Fe₈S₄TeSe₃ in I4mm
functional: r²SCAN-L
remark: doubtful: it includes the strain energy of another functional's geometry
energy of mixing ΔE_mix (reference states: Fe₂SSe and Fe₂STe, both in space group P4mm): 0.749 meV per atom